quadruple perovskite YMn3Al4O12 by r²SCAN+rVV10 (remark: not the ground state) -> computed E_gap 2.70 eV
monoclinic Sr2ZnGeN(010) surface (space group No. 11), t_film = 7.5 Å by r²SCAN+D3(BJ)-ATM -> computed E_gap 0.00 eV